Calculated properties

MoTaHf (space group No. 107) by DFT (r2SCAN) → electrons per atom (filled shells, Hf 5d) 3.0, band centre from the Fermi level (filled shells, Hf 5d) -1.76 eV, electrons per atom (filled shells, Ta 5d) 3.9, band centre from the Fermi level (filled shells, Ta 5d) -1.84 eV, electrons per atom (filled shells, Mo 4d) 5.4, band centre from the Fermi level (filled shells, Mo 4d) -1.89 eV
ZrBaTeO₆ (space group No. 163) by DFT (r2SCAN) → electrons per atom (filled shells, Te 5p) 1.2, band centre from the valence band top (filled shells, Te 5p) -4.73 eV, electrons per atom (filled shells, O 2p) 5.0, band centre from the valence band top (filled shells, O 2p) -1.78 eV